First-principles data

| Formula | Symmetry | Case | Method | Remark | net magnetization [Bohr magnetons per atom] |
|---|---|---|---|---|---|
| MnZn3SeTe3 | #38 | - | DFT-PBEsol | - | 0.6 |
| MnAu | Pm-3m | - | DFT-PBE | not the ground state | 2.1 |
| Sr3V2O6 | #12 | - | PBE+U | - | 0.4 |
| Li2MnV3O8 | #160 | -0.5% uniaxial strain parallel to [0001] | revTPSS | - | 0.6 |
| FePtNi | #156 | - | DFT-PBEsol | - | 1.3 |
| Ba4NiRe2O12 | R3m | - | DFT-r2SCAN | - | 0.1 |
| Heusler TiZr2Al | - | - | rSCAN | not the ground state | 0.6 |
| Mn2FeNi | #99 | - | DFT-PBEsol | doubtful | 0.5 |
| CuInSn2O6 | #25 | -1.2% uniaxial strain parallel to [001] | DFT-PBEsol | - | 0.0 |
| V2CO | #123 | lattice fixed to that of V2CN | DFT-PBE | - | 0.1 |
| GeMnO3 | #148 | - | LDA+U | - | 0.6 |
| InVP2Cl2 | Pm | - | revPBE | - | 0.3 |
| PbRu2NbO6 | P4/mmm | - | DFT-PBEsol | doubtful | 0.0 |
| K2FeNiF6 | #55 | - | DFT-r2SCAN | - | 0.0 |
| TiWCo4 | #216 | - | SCAN | - | 1.1 |
| CsCrMo2O8 | #164 | - | PBE+U | - | 0.2 |